## epsilon-zirconium(II) hydride [I4/mmm, tetragonal]
DFT-LDA results
density of states within about 0.2 eV of the Fermi level: 0.195 states/eV per atom
mean Fermi velocity: 4.611 10⁵ m/s
shear modulus (Hill average): 34.39 GPa
Young's modulus (Hill average): 95.72 GPa
elastic constant C11: 248.3 GPa
elastic constant C12: 103.6 GPa

## HfTa2ZrSi4 [Pmm2]
MS2 results
density of states within about 0.2 eV of the Fermi level: 0.421 states/eV per atom

## VTi2Se3Te3 [P3m1, trigonal], using the Hf2VSe3Te3 cell parameters
PBE+D3(BJ) results
density of states within about 0.2 eV of the Fermi level: 0.506 states/eV per atom
spin polarisation near the Fermi level: 41.12 %
largest spin moment on one atom: 1.294 μB

## TaCr [Cmmm, orthorhombic], using the GaTa cell parameters
GGA-PBE results
density of states within about 0.2 eV of the Fermi level: 1.126 states/eV per atom
mean Fermi velocity: 4.023 10⁵ m/s
largest spin moment on one atom: 0.000 μB

## CuPt-ordered In2AsSb [R3m], +1.6% biaxial strain in the (11-20) plane
DFT-LDA results
remark: doubtful
density of states within about 0.2 eV of the Fermi level: 0.033 states/eV per atom

## NiPtCoFe [Pmmm, orthorhombic]
LDA (VWN) results
density of states within about 0.2 eV of the Fermi level: 0.791 states/eV per atom
mean Fermi velocity: 3.500 10⁵ m/s
spin polarisation near the Fermi level: -33.38 %
largest spin moment on one atom: 2.788 μB

## GaSbP6 [R3m, rhombohedral], (0001) plane strained biaxially by +2%
MS2 results
density of states within about 0.2 eV of the Fermi level: 0.172 states/eV per atom

## In2GaNAs2 [P3m1]
r2SCAN meta-GGA results
density of states within about 0.2 eV of the Fermi level: 0.109 states/eV per atom

## IrAgCuIn [Pmmm]
LAK results
density of states within about 0.2 eV of the Fermi level: 0.250 states/eV per atom
mean Fermi velocity: 7.600 10⁵ m/s

## Na2ZnGe [Cmcm], +3.6% shear strain between [010] and [100]
DFT-LDA results
remark: doubtful
density of states within about 0.2 eV of the Fermi level: 0.090 states/eV per atom

## PdNiIn3 [P3m1], +1.5% uniaxial strain along [11-20], other dimensions held
GGA-PBE results
density of states within about 0.2 eV of the Fermi level: 0.339 states/eV per atom
energy relative to the unstrained cell: 1.835 meV/atom
uniaxial stress, positive in tension: 1.907 GPa

## CoMnB2 [I-4m2, tetragonal]
r2SCAN meta-GGA results
density of states within about 0.2 eV of the Fermi level: 0.471 states/eV per atom
spin polarisation near the Fermi level: 4.58 %
largest spin moment on one atom: 2.078 μB

## CoNiSi2 [P21], -1% uniaxial strain along [001]
DFT-LDA results
density of states within about 0.2 eV of the Fermi level: 0.392 states/eV per atom
energy relative to the unstrained cell: 0.812 meV/atom
uniaxial stress, positive in tension: -2.451 GPa

## NiAs-type nickel bismuthide, +2% [0001] uniaxial strain, lateral dimensions fixed
DFT-LDA results
density of states within about 0.2 eV of the Fermi level: 0.652 states/eV per atom
mean Fermi velocity: 6.079 10⁵ m/s
energy relative to the unstrained cell: 3.950 meV/atom
uniaxial stress, positive in tension: 3.216 GPa

## Ni3PdSi4 [Pm, monoclinic]
GGA-PBE results
density of states within about 0.2 eV of the Fermi level: 0.314 states/eV per atom

## Ga2AsSb [R3m], +1.5% uniaxial strain along [0001]
GGA-PBE results
density of states within about 0.2 eV of the Fermi level: 0.023 states/eV per atom